DFT results

| Crystal | Space group | Case | Theory | Result |
|---|---|---|---|---|
| ScNb<sub>2</sub>Al<sub>4</sub> (101) surface | I4/mmm, #139 | a half-occupied layer of Sc termination above Nb | r2SCAN meta-GGA | outer atoms move out from slab middle (Sc) -0.47 Å |
| BaBi<sub>3</sub> (100) surface | Pm-3m, #221 | a half-occupied layer of Bi termination above BaBi | r2SCAN+rVV10 | outer atoms move out from slab middle (Bi) 0.11 Å |
| MgHfZrPd | P4mm | (100) surface, ending in half a plane of ZrPd over MgHf | r2SCAN meta-GGA | outer atoms move out from slab middle (Zr) -0.22 Å; outer atoms move out from slab middle (Pd) 0.09 Å |
| CaGa<sub>4</sub> (001) surface | C2/m, #12 | a half-occupied layer of Ca termination above Ga | r2SCAN meta-GGA | outer atoms move out from slab middle (Ca) -0.32 Å |
| Al<sub>2</sub>Ge<sub>2</sub>O<sub>7</sub> (11-1) surface | C2/c, #15 | 2 O termination above AlO | r2SCAN meta-GGA | outer atoms move out from slab middle (O) -0.01 Å |
| In<sub>2</sub>Te<sub>5</sub> (10-1) surface | C2/m, #12 | a half-occupied layer of Te termination above Te and Te | r2SCAN+rVV10 | outer atoms move out from slab middle (Te) -0.44 Å |
| C12H6KN4O2S | P21/m | (10-1) surface, ending in H over H, C, half a plane of H, C, H, C, CH and N | r2SCAN+rVV10 | outer atoms move out from slab middle (H) -0.02 Å |
| Mg<sub>3</sub>WN<sub>4</sub> (010) surface | Pmn2<sub>1</sub>, #31 | Mg<sub>2</sub>N<sub>2</sub> termination above MgWN | r2SCAN meta-GGA | outer atoms move out from slab middle (N) -0.06 Å; outer atoms move out from slab middle (Mg) -0.23 Å |
| CrO<sub>2</sub> (001) surface | Pnma, #62 | 2 O termination above Cr | r2SCAN meta-GGA | outer atoms move out from slab middle (O) -0.06 Å |
| CaSi<sub>2</sub>B<sub>2</sub>O<sub>8</sub> (101) surface | Pnma, #62 | 2 O termination above Ca | r2SCAN meta-GGA | outer atoms move out from slab middle (O) 0.02 Å |
| Ag<sub>6</sub>ZrF<sub>12</sub> (0001) surface | R-3, #148 | 3 F termination above 3 F and 3 Ag | r2SCAN meta-GGA | outer atoms move out from slab middle (F) -0.03 Å |
| LaNi<sub>2</sub>Si<sub>2</sub> (001) surface | I4/mmm, #139 | a half-occupied layer of La termination above Si | r2SCAN meta-GGA | outer atoms move out from slab middle (La) -0.25 Å |
| AuGa<sub>2</sub> (110) surface | Fm-3m, #225 | AuGa<sub>2</sub> termination above AuGa<sub>2</sub> | r2SCAN meta-GGA | outer atoms move out from slab middle (Au) -0.02 Å; outer atoms move out from slab middle (Ga) 0.12 Å |
| C<sub>16</sub>H<sub>16</sub>I<sub>2</sub>O<sub>14</sub>Zn<sub>2</sub> (10-1) surface | C2, #5 | O (out of HO) termination above O (out of HO), 2 H, C (out of COI), OI (out of COI), H (out of HO), H (out of HO) and CH | r2SCAN+rVV10 | outer atoms move out from slab middle (O) -0.36 Å |
| CuIn<sub>2</sub>PSe<sub>2</sub> (116) surface | I-4m2, #119 | Se termination above CuIn<sub>2</sub>P | r2SCAN+rVV10 | outer atoms move out from slab middle (Se) 0.04 Å |
| HoNbO<sub>4</sub> (110) surface | C2/c, #15 | HoO termination above O | r2SCAN meta-GGA | outer atoms move out from slab middle (O) 0.16 Å; outer atoms move out from slab middle (Ho) -0.31 Å |